| formula | space group | functional | average volume per atom [Å³/atom] |
|---|---|---|---|
| Be1 P1 Rb1 | P6₃/mmc | PET-OMAD-S (machine-learned potential) | 21.7 |
| Cu2 Si1 | Fm-3m | HSE06 hybrid DFT | 14.1 |
| La1 Lu1 S2 | R3m | r2SCAN meta-GGA | 22.7 |
| Hg2Mg4S3Se3 | P3m1 | DFT-LDA | 24.4 |